{"compound": "3C-SiC", "system": "K at the C position, q = +3, n_def = 1 × 10²⁰ cm⁻³, no scattering by free carriers", "method": "HSE06 (partly with r2SCAN force constants) + T-matrix and Boltzmann transport", "remark": "the same calculation in r2SCAN missed its lab check on dopants that give free carriers; the defect's scattering is probably a little low; from a small supercell, whose images affect the defect strongly", "average phonon-defect relaxation rate 1/τ at 2 THz, force-constant change only [ns⁻¹]": 0.63, "average phonon-defect relaxation rate 1/τ at 3 THz, force-constant change only [ns⁻¹]": 5.4, "average phonon-defect relaxation rate 1/τ at 4 THz, force-constant change only [ns⁻¹]": 95, "average phonon-defect relaxation rate 1/τ at 6 THz, force-constant change only [ns⁻¹]": 69, "average phonon-defect relaxation rate 1/τ at 8 THz, force-constant change only [ns⁻¹]": 150, "average phonon-defect relaxation rate 1/τ at 12 THz, force-constant change only [ns⁻¹]": 170}